DFT results

crystal; system; method; remark; energy change from the stoichiometric interface (relative to O2 at 0 K, uncorrected) [eV per O added]
short-circuited TiN(111)/HfO2(001)/TiN(111) capacitor with a polar Pca2_1 film and Ti-terminated electrodes; 8 cation planes thick, rock-salt TiN strained to fit the film, abrupt single-domain model, polarization counted from cubic fluorite, with 1/2 O added for each outermost cation at its top interface, polarized toward the top interface; r2SCAN+rVV10; "not checked against measurements; includes any change in the interface's reconstruction"; -5.71
short-circuited IrO2(100)/Hf0.5Zr0.5O2(001)/IrO2(100) capacitor with a polar Pca2_1 film and O-terminated electrodes; 8 cation planes thick, ordered alloy, rutile IrO2 strained to fit the film, abrupt single-domain model, polarization counted from cubic fluorite, with 1 O added for each outermost cation at its top interface, polarized toward the top interface; PBEsol on r2SCAN+rVV10 geometries; "not checked against measurements; the reference film became distorted at an interface; includes any change in the interface's reconstruction"; -0.33